First-principles data

r2SCAN+D3(BJ) run on SnZnSe2 (No. 160), at 4 GPa finished: relative change in volume ΔV/V_0 = -10.10 %
r²SCAN run on CaBi2ZrO6 (No. 146), at 4.5 GPa finished: relative change in volume ΔV/V_0 = -5.189 %
PBEsol run on BaMnGe (No. 129), at 2 GPa finished: relative change in volume ΔV/V_0 = -7.267 %
r2SCAN+D3(BJ) run on β-GaSe (No. 194), at 1 GPa finished: relative change in volume ΔV/V_0 = -2.876 %